a-InZnO (In:Zn = 1:2), Zn atom (bonded to 5 O; 2.95 Å from the defect) at interstitial H (charge -1; as H on metal; nearest metals Zn at 1.7 Å, Zn at 1.7 Å, Zn at 2.6 Å, Zn at 2.7 Å and Zn at 2.9 Å) / LAK on r²SCAN geometries (remark: such values missed their lab check; a learned potential made the glass; usually not the lowest form at this charge; includes a lasting rearrangement of the glass; the sign means little, as η is near 1) / ⁶⁷Zn quadrupole coupling C_Q (eQV_zz/h) -18.8 MHz
a-InZnO (In:Zn = 1:3), Zn atom (bonded to 5 O; 3.04 Å from the defect) at an O vacancy holding two H (charge +2; as one H on metal and a hydroxyl; the missing O was bonded to 1 In and 3 Zn; nearest metals In at 1.9 Å, Zn at 2.2 Å, Zn at 2.2 Å, Zn at 2.3 Å and In at 3.3 Å) / HSE06 on r²SCAN geometries (remark: such values missed their lab check; a learned potential made the glass) / ⁶⁷Zn quadrupole coupling C_Q (eQV_zz/h) -15.2 MHz
a-GaZnO (Ga:Zn = 1:2), Zn atom (bonded to 4 O at 1.90 to 2.00 Å), pristine, quenched model 3 / r²SCAN with semicore states (remark: such values missed their lab check; a learned potential made the glass) / ⁶⁷Zn quadrupole coupling C_Q (eQV_zz/h) 19.5 MHz
amorphous 5:1:6 indium-gallium-zinc oxide, Zn atom (bonded to 4 O; 3.01 Å from the defect) at an O vacancy holding one H (charge -1; as H on metal; the missing O was bonded to 1 In and 2 Zn; nearest metals Zn at 1.9 Å, Zn at 2.0 Å, In at 2.4 Å, In at 2.7 Å and Zn at 2.8 Å) / r2SCAN meta-GGA (remark: such values missed their lab check; a learned potential made the glass; metals trap two of the electrons, and in HSE06 such forms are almost never as stable as charge +1) / ⁶⁷Zn quadrupole coupling C_Q (eQV_zz/h) 27.6 MHz / EFG asymmetry parameter η 0.23